DFT results

Calculations on the gas-phase dissociation CuCp(NCMe) → Cu(NCMe) + Cp (NCMe: acetonitrile) with PBE0-D3(BJ)//ωB97X-D3(BJ) (remark: not checked against measurements) yield a ΔE_diss(0 K) of 3.33 eV.
With PBE0-D3(BJ)//ωB97X-D3(BJ), we obtain for the gas-phase dissociation GeMe3(OMe) → GeMe2(OMe) + CH3 (remark: not checked against measurements) a ΔE_diss(0 K) of 3.31 eV.
Calculations on the gas-phase dissociation TiCl3(NHtBu) → TiCl3 + NHtBu with r²SCAN-D4//ωB97X-D3(BJ) (remark: not checked against measurements) yield a ΔE_diss(0 K) of 3.43 eV.
Calculations on the gas-phase dissociation Hf(NEt2)2 → Hf(NEt2) + NEt2 with r²SCAN-D4//ωB97X-D3(BJ) (remark: not checked against measurements) yield a ΔE_diss(0 K) of 3.48 eV.